First-principles data

We ran HSE06@PBE on Ga2Al3P3As2 [Cm] and found that its computed smallest direct gap is 2.465 eV.